First-principles data

Q: What does r²SCAN+rVV10 give for the band of the torsion of OH bonded to Si (one mode per cell) at the reacting site before the step O-Hf(OMe)3* → O-HfH(OMe)2* + H2C=O (earlier: Hf(OMe)4 monomer binds at O-H and loses OMe as MeOH) on SiO2(101) (α-cristobalite, 4.9 single silanols/nm²) (cell covering 1.6 square nanometres) (remark: such values missed their lab check in r2SCAN+rVV10)?
A: The ω_harm is 776 cm^-1 and the harmonic frequency with H replaced by D is 554 cm^-1.